{"compound": "Au dissolved interstitially in a-SiCN:H with 39% H", "system": "for q = -1, averaged over cells with only the lowest-energy site of each counted", "method": "r2SCAN meta-GGA", "remark": "this method missed its lab check; the glass is a bond-switching model", "shortest Au–X distance (X = any atom) [Å]": 1.79}